First-principles data

rhombohedral Te8 V1 Zr3 (space group R3̄m), two-dimensional crystal, 1 layer
functional: r2SCAN+D3(BJ)
work function Φ: 5.27 eV